{"formula": "freestanding (010)-oriented HfO₂ thin film 6 cation layers thick, cut from the ferroelectric orthorhombic Pca2_1 phase", "case": "polar axis c, with 2 HCl taken up on each face per 26 Å² cell", "xc": "r²SCAN+rVV10", "remark": "not checked against measurements", "mean bond distance for surface chlorine with 1 nearest-neighbour cation [Å]": 2.39, "average Bader charge of surface Cl bonded to 1 cation [e]": -0.64, "mean cation–O bond length for 4-coordinate O at the surface [Å]": 2.17, "average Bader charge on surface O atoms bonded to 4 cations [e]": -1.33, "mean cation–OH bond distance for 2-fold coordinated OH at the surface [Å]": 2.15, "mean net Bader charge of OH bridging 2 cations at the surface [e]": -0.67}
{"formula": "Cu(111) (clean surface)", "case": "O atom (bonded to O, and to 2 Cu of the surface; one of 2 alike) of intact adsorbed O3, coverage 1.14 per nm²", "xc": "r²SCAN on r²SCAN+rVV10 geometries", "remark": "at best metastable, as a reacted form is lower", "Bader effective charge of oxygen in the ground state [e]": -0.56, "final-state partial charge on O from Bader analysis, including the charge of the core hole [e]": -0.39, "Bader electrons gained by the adsorbate upon core-hole creation (overestimates the charge transfer)": 0.71}
{"formula": "the (22-43)[1-100] symmetric tilt grain boundary in hcp Hf", "xc": "r2SCAN", "remark": "not checked against measurements", "W_sep (to plain, relaxed crystal faces) [J/m^2]": 3.41, "energy per unit area to cleave the defect-free crystal along the boundary planes [J/m^2]": 4.29}
{"formula": "gaseous SiH3SiH2SiH2SiH2", "xc": "ωB97M-V//ωB97X-D3(BJ)", "remark": "not checked against measurements", "IP_ad (cation rearranges during geometry optimization) [eV]": 6.34}
{"formula": "HZO", "sg": "P1̄", "case": "substitutional Cu impurity at the Zr site, an ordered alloy", "xc": "r²SCAN with HSE06 band edges", "remark": "the carriers may be the host's own; a charge may not be stable; a further charge may be stable; this method missed its lab check", "upper limit of the stable charge-state range [e]": 3}
{"formula": "reaction WF₃(NH₂)(g) → WF₃(g) + NH₂(g)", "xc": "r²SCAN-D4//ωB97X-D3(BJ)", "remark": "not checked against measurements; a ground state's spin is unsure", "D_0 [eV]": 3.70}
{"formula": "pair of neutral Zr and Lu atoms in vacuum", "case": "lowest electronic state found, relative to the separate atoms", "xc": "scalar-relativistic r²SCAN", "remark": "not checked against measurements; r2SCAN's free Zr atom has a configuration that isn't the lowest in CCSD(T)", "E_int at R = 1.8 Å [eV]": 4.243, "E_int at R = 2 Å [eV]": 0.697, "E_int at R = 2.2 Å [eV]": -0.760, "E_int at R = 2.4 Å [eV]": -1.559}
{"formula": "non-crystalline InGaZnO₄ formed by cooling at 270 kelvin per picosecond", "case": "O atom (bonded to 3 In and 1 Zn at 2.05 to 2.34 Å), defect-free, quenched sample 7", "xc": "HSE06 on r²SCAN geometries", "remark": "such values missed their lab check; a learned potential made the glass", "¹⁷O QCC (C_Q) [MHz]": 2.34}
{"formula": "amorphous InGaZnO_x (In/Ga/Zn molar ratio 1/3/2)", "case": "O atom (of those within 4 Å) whose 1s level changes most at an O vacancy (charge 0)", "xc": "r2SCAN", "remark": "such values missed their lab check; a learned potential made the glass", "mean magnitude of the ¹⁷O quadrupolar coupling constant C_Q over 18 sites [MHz]": 4.40, "minimum magnitude of the ¹⁷O quadrupolar coupling constant C_Q over 18 sites [MHz]": 1.58, "maximum absolute nuclear quadrupole coupling constant C_Q of oxygen-17 among 18 sites [MHz]": 6.15, "spread (1 s.d.) in the absolute value of the nuclear quadrupole coupling constant C_Q of ¹⁷O among 18 sites [MHz]": 1.31, "¹⁷O C_Q magnitude (mean of the 4 sites with 2 Ga and 1 Zn neighbors) [MHz]": 5.00, "¹⁷O C_Q magnitude (mean of the 3 sites with 1 Ga and 3 Zn neighbors) [MHz]": 3.38}
{"formula": "aqueous conversion of [Fe(C2H8N2)2(H2O)2]³⁺ (octahedral, doublet, ligand bound by 4 amine N) to [Fe(C2H8N2)(C2H9N2)(OH)(H2O)2]³⁺ (octahedral, sextet, ligand bound by 3 amine N, protonated at amine N)", "case": "balanced by liquid water; ligand, in any protonation state: ethylenediamine", "xc": "ωB97M-V/SMD//B3LYP-D4 with no outer waters", "remark": "not checked against measurements", "standard Gibbs energy change (ΔG°, 25 °C) [kJ mol⁻¹]": -4.2}
{"formula": "a shorted capacitor of polar (Pca21) Hf0.5Zr0.5O2 (001) between TaN(110) electrodes", "case": "8 cation planes thick, ordered alloy, rock-salt TaN strained to fit the film, abrupt single-domain model, polarization counted from cubic fluorite", "xc": "TASK on r²SCAN+rVV10 geometries", "remark": "the same calculation in r2SCAN+rVV10 missed its lab check; includes any change in the interface's bonding", "electron barrier with polarization pointing away from the electrode minus that with it pointing toward the electrode [eV]": 0.72}
{"formula": "amorphous gallium-zinc oxide (1:2 Ga:Zn)", "case": "O atom (bonded to 1 Ga and 2 Zn at 1.81 to 1.98 Å), defect-free, quenched sample 1", "xc": "LAK on r²SCAN geometries", "remark": "such values missed their lab check; a learned potential made the glass; the sign means little, as η is near 1", "¹⁷O QCC (C_Q) [MHz]": 3.88}
{"formula": "amorphous Si3N4 with 4.3 NH2 and 4.3 NH per nm², carrying the product of Mo(CO)6 → Mo(CO)5* + CO", "case": "reaction Mo(CO)5* + H2 → Mo(CO)5(H2) (which leaves the surface), 1.16 nm² cell", "xc": "r²SCAN+rVV10", "remark": "one patch of a glass that a learned potential made; the slab has a lower form", "atoms-in-molecules (AIM) charge of the reacting N atom at the transition state [e]": -1.54, "atoms-in-molecules (AIM) charge of the reacting Mo atom at the transition state [e]": 1.43}
{"formula": "amorphous In-Zn oxide (In:Zn = 1:3)", "case": "O atom (bonded to 2 In and 2 Zn; 3.36 Å from the defect) at an O vacancy (charge 0; the missing O was bonded to 4 Zn; nearest metals Zn at 1.5 Å, Zn at 1.9 Å, Zn at 2.2 Å, Zn at 2.3 Å and Zn at 3.3 Å)", "xc": "r2SCAN", "remark": "not checked against measurements; a learned potential made the glass; includes a lasting rearrangement of the glass; with the core hole its sign may differ", "O 1s binding energy shift without final-state effects, relative to the O average in the defect-free film [eV]": 0.05, "initial-state O 1s core-level binding energy shift relative to the same atom in the defect-free structure [eV]": 0.05}
{"formula": "dissociation of aqueous [Ta(H₃SiO₄)(OH)₄(H₂O)] into H⁺ and [TaO(H₃SiO₄)(OH)₃(H₂O)]⁻", "case": "ligand, in any protonation state: silicate", "xc": "ωB97M-V/SMD//B3LYP-D4 with 12 explicit outer waters plus a DLPNO-CCSD(T) correction found without them", "remark": "the same calculation in ωB97M-V/SMD missed its lab check; the method's mean absolute error on like measurements is 1.9 log units", "acidity constant pK_a at 25 °C": 4.1}
{"formula": "m-phase ZrO₂(010) film between TiN(001) contacts with 5.5 added oxygen atoms per square nanometer", "case": "Zr atom (bonded to 6 O at 2.00 to 2.46 Å and 1 Cl at 2.47 Å; bonded to the added Cl; 3.4 Å into the monoclinic ZrO2(010) from the electrode's outer plane) at Cl on O's site (2.1 Å into the monoclinic ZrO2(010) from the electrode's outer plane) in a stack", "xc": "r²SCAN ΔSCF", "remark": "atoms' shifts narrowly missed their lab check; one small model of the interface; a final state screened by an electron from the metal, up to 1 eV under the poorly screened one; the oxide's binding energies are probably too high", "Zr 3d core-level shift relative to the free ZrF₄ molecule (solid BE from EF, molecular BE from E_vac) [eV]": -9.04}
{"formula": "Si(001)–HfSiO₄ interface", "case": "Hf atom (bonded to 6 O at 2.03 to 2.18 Å; 6.1 Å into the amorphous HfSiO4 from the interface) in a stack", "xc": "HSE06 ΔSCF", "remark": "atoms' shifts narrowly missed their lab check; one small model of the interface; a final state kept from drawing electrons into an empty level; the frozen core made Hf's shifts 21% too large in test molecules", "Hf 4f binding energy shift relative to the average inside the amorphous HfSiO₄ [eV]": 0.36}
{"formula": "O vacancy holding two H in amorphous In-Ga-Zn oxide (In:Ga:Zn = 2:3:1)", "xc": "HSE06", "remark": "a learned potential made the glass; not checked against measurements", "spread (1σ) over sites in the reaction energy per H of H₂ gas filling the vacancy, with charge 0 empty and 0 filled and the Fermi energy at the CBM [eV]": 0.18, "spread (1σ) over sites in the reaction energy per H of H₂ gas filling the vacancy, with charge +2 empty and 0 filled and the Fermi energy at the CBM [eV]": 0.43}
{"formula": "CH₃C(CH₂)N + O → CH₃C(CH)N + OH reaction with all species adsorbed on Mo(111)", "xc": "harmonic transition-state theory on optB88-vdW//rev-vdW-DF2", "remark": "the same calculation in rev-vdW-DF2 missed its lab check on barriers", "log10(kf/s⁻¹) at 200 °C, per site at unit coverages": 4.3, "log10(kf/s⁻¹) at 300 °C, per site at unit coverages": 5.8, "log10(kf/s⁻¹) at 400 °C, per site at unit coverages": 6.9, "log10(k_rev/s⁻¹) at 300 °C, per site at unit coverages": 5.2}
{"formula": "H elimination from cyclo[CH₂CH₂CHCHCH]* to give CpH* and H* over Si-terminated NbSi₂(101̄2)", "xc": "harmonic transition-state theory on RPBE//rev-vdW-DF2", "remark": "the surface itself rearranges; the barrier may be far too high, as the path may not begin at the reactant's lowest pose", "log10 of the rate constant of the forward reaction in s⁻¹ at 200 °C": -1.2, "log10 of the rate constant of the forward reaction in s⁻¹ at 300 °C": 1.4, "log10 of the rate constant of the forward reaction in s⁻¹ at 400 °C": 3.2, "log10(k_rev/s⁻¹) at 300 °C, per site at unit coverages": 2.6}
{"formula": "gaseous W", "case": "name: tungsten atom", "xc": "ωB97M-V//ωB97X-D3(BJ)", "remark": "not checked against measurements; a ground state's spin is unsure", "ionization energy (adiabatic) [eV]": 7.57}
{"formula": "gas-phase abstraction Ru(C2H5)Cp(CO)2 + H → Ru(C2H4)Cp(CO)2 + H2", "xc": "PBE0-D3(BJ)//ωB97X-D3(BJ)", "remark": "the same calculation in ωB97M-V missed its lab check on activation energies", "ΔH‡ (298 K, doublet path, vs. separated reactants) [kJ mol⁻¹]": 6.8}
{"formula": "the gas-phase ion-pair formation e⁻ + Si(OH)4 → Si(OH)3⁺ + OH⁻ + e⁻", "xc": "PBE0-D3(BJ)//ωB97X-D3(BJ)", "remark": "not checked against measurements", "0 K thermochemical threshold energy [eV]": 10.86}
{"formula": "α-cristobalite SiO₂(101) surface with 4.9 single silanol groups per nm²", "case": "O atom (in Cl3HHfInO2; bonded to Hf and In) of the adsorbed product of the step In-O-H* + HfCl4 → In-O-HfCl3* + HCl (earlier: InMe3 binds at O-H and loses Me as CH4, then H2O replaces the grafted group's Me with OH, releasing CH4 (twice)), coverage 0.61 per nm²", "xc": "HSE06 ΔSCF on r²SCAN+rVV10 geometries", "remark": "its lab check passed, but had no case like this; the product may have lower forms", "O 1s core ionization energy (relative to the vacuum level of the surface with no adsorbate, calibrated using one experimental peak) [eV]": 536.48, "ΔBE(O 1s) vs. the substrate peak [eV]": -1.48}
{"formula": "freestanding (011)-oriented ZrO₂ thin film 8 cation layers thick, cut from the ferroelectric orthorhombic Pca2_1 phase", "case": "polar axis c, with 1 H2O taken up on each face per 38 Å² cell", "xc": "r²SCAN+rVV10", "remark": "not checked against measurements; it may have no barrier to the lower form; only metastable", "ECN of cation layer 7 from the P+ surface": 6.3, "ECN of cation layer 8 from the P+ surface": 5.7}
{"formula": "amorphous indium-gallium oxide (1:5 In:Ga)", "case": "Ga atom (neighbours O at 1.78, 1.81 and 1.87 Å; nearest metal Ga at 2.80 Å; 1.93 Å from the defect) at an O vacancy (charge +1; the missing O was bonded to 3 Ga; nearest metals Ga at 1.7 Å, Ga at 1.9 Å, Ga at 2.3 Å, In at 3.5 Å and Ga at 3.7 Å)", "xc": "HSE06 on r²SCAN geometries", "remark": "a learned potential made the glass; this form is never the stable one in HSE06", "local s spin magnetization inside the PAW sphere [electrons]": 0.033, "np↑ − np↓ within the atomic PAW sphere [electrons]": 0.067, "local d spin magnetization in the PAW sphere [electrons]": 0.019}
{"formula": "zinc blende gallium phosphide", "case": "gallium–phosphorus divacancy (v_Ga–v_P), charge +2, spin 1, about Cs symmetry, nucleus: Ga with 4 P at 2.35 to 2.37 Å, 4.43 Å from the atom with the most spin, mean of 2 alike", "xc": "r²SCAN on HSE06 geometries", "N↑ − N↓ in the atom's Voronoi cell [electrons]": 0.003}
{"formula": "arsenic substituting for a single silicon atom 3.5 Å beneath the nickel-terminated (100) surface of delta-Ni₂Si", "case": "axes b < a < c", "xc": "rev-vdW-DF2", "remark": "this method missed its lab check on pure metals; the clean slab may be magnetic", "ΔE_sub (As from AsH₃(g) − 3/2 H₂(g), Si to Si(s)) [eV]": 0.25}
{"formula": "pair of neutral Ne and Ru atoms in vacuum", "case": "lowest electronic state found, head-on collision, by centre-of-mass energy", "xc": "scalar-relativistic PBE0", "remark": "not checked against measurements", "distance of closest approach r0 at E = 1000 eV [Å]": 0.4788, "distance of closest approach r0 at E = 3000 eV [Å]": 0.3132}
{"formula": "antipolar orthorhombic (Pbca) ZrO2 with Gd on 12.5% of the cation sites, Si on 6.25% of the cation sites and compensating vacancies on 3.12% of the O sites", "case": "stress-free, one quasi-random Zr26Gd4Si2O62 cell", "xc": "LDA", "remark": "not checked against measurements", "short lattice constant of the pseudocubic cell [Å]": 5.030, "second-longest pseudocubic lattice parameter [Å]": 5.079, "longest edge of the pseudocubic cell [Å]": 5.204}
{"formula": "HfO₂:Ce (6.25 cat%) in the monoclinic P21/c phase", "case": "clamped to the polar phase's (001) plane at -1% biaxial strain, in its own lowest orientation, one quasi-random Hf30Ce2O64 cell", "xc": "LDA", "remark": "not checked against measurements", "ΔE relative to the polar Pca2_1 film [meV per formula unit]": -23.2}
{"formula": "tantalum", "sg": "Im3̄m", "case": "surface step with line direction [11̄1] on the (110) plane, unreconstructed, one layer high, from the vicinal (5 4 -1) surface with terraces 12.1 Å wide", "xc": "r²SCAN+rVV10 on rescaled PBEsol geometries", "remark": "this method missed its lab check; run without spin, though a magnetic state lies lower", "E_step per period along the step [meV]": 541, "formation energy per unit length of step edge [meV/Å]": 189.0}